Simulation summary

| crystal | symmetry | case | functional | remark | net magnetic moment [μB/atom] |
|---|---|---|---|---|---|
| spinel MgV2O4 | Fd-3m | - | r2SCAN-L | not the ground state | 0.57 |
| Cu1 S3 Si1 | C2/m, no. 12 | - | r2SCAN+rVV10 | - | 0.18 |
| Au1 N1 Ti3 | Pm-3m, no. 221 | (001) biaxial strain, ε = +2% | r2SCAN+D3(BJ)-ATM | - | 0.21 |
| stannite Cu2MnSnSe4 | I-42m | - | LDA | - | 0.61 |
| Gd3ZrO | P-4m2 | -4.5% uniaxial strain along [001] | r2SCAN+SOC | - | 0.00 |
| Cu1 I1 O6 Sr1 | P312, no. 149 | under uniaxial strain of +1.5% in the [1-100] direction | HISS | - | 0.22 |
| Co1 In1 Ir1 Ti1 | F-43m, no. 216 | at the lattice parameters of ScIrCoIn | r2SCAN | - | 0.26 |
| Co4 Ni1 Ti1 | F-43m, no. 216 | at the lattice parameters of TiIrCo4 | r2SCAN | doubtful | 1.06 |
| Co3 Fe2 Ga6 Ru1 | C2/m, no. 12 | - | PBEsol+SOC | doubtful: the result may owe much to the strain of another method's geometry | 0.17 |
| Cu3 V1 Y2 | R-3m, no. 166 | at the lattice parameters of Y2VIr3 | PBEsol | - | 0.43 |
| Rb2MnI4 | I4/mmm | -2.25% biaxial strain in the (001) plane | LDA | - | 0.00 |
| Fe2 I1 Li1 O6 | R3, no. 146 | at the lattice parameters of LiNi2IO6 | PBEsol | - | 0.00 |
| Cr1 Ga1 Ru2 | Fm-3m, no. 225 | - | TM | - | 0.30 |
| cubic double perovskite Sr2MnWO6 | Fm-3m, no. 225 | - | HSE06 | - | 0.50 |
| Gd2Si2O7 | C2/m | at 5 GPa | BEEF-vdW | - | 1.27 |
| MnIr5 | P2/m | - | optPBE-vdW | - | 0.30 |